| Compound | System | Functional | Remark | Reaction energy for chemisorption from the gas, with reaction at the surface (negative = exothermic) [eV] |
|---|---|---|---|---|
| W(CO)6 adsorbed on bare Ru(0001) | coverage 0.99 per nm², reacted: split into WC5O5 (on Ru) and CO (on Ru), 1 W-C bond opened | rev-vdW-DF2 | the same calculation in r2SCAN+rVV10 missed its lab check; other products may be lower | -3.90 |